Calculated properties

formula & symmetry & case & functional & result \\
\hline
Hg1 S3 Zn2(11$\bar{2}$0) surface & P3m1 & 3.9 Å thick & PBEsol & surface energy 0.30 J/m2 \\
Ca2 Na3 O6 Ta1 & Fddd & - & HSE12s & computed widest gap near the Fermi level 6.204 eV; computed gap between filled and empty levels 6.204 eV \\
Au3 Pd4 Ti4(101) surface & I4/mmm & 9.9 Å thick & PBEsol & surface energy 2.30 J/m2 \\
Hf3 Mg5(110) surface & P4/mmm & 6.6 Å thick & PBEsol & work function 3.62 eV \\